DFT results

Q: What does HSE06 on r²SCAN geometries give for a Zn atom (bonded to 4 O; 3.24 Å from the defect) at an O vacancy holding one H (charge +1; as H on metal; the missing O was bonded to 1 In, 1 Ga and 1 Zn; nearest metals Zn at 1.9 Å, In at 2.1 Å, Ga at 2.7 Å, Zn at 3.4 Å and Zn at 3.4 Å) in low-density amorphous structure of InGaZnO4 at 5.53 grams per cubic centimetre (remark: such values missed their lab check; a learned potential made the glass; includes a lasting rearrangement of the glass)?
A: The nuclear quadrupole coupling constant C_Q of ⁶⁷Zn is 9.1 MHz.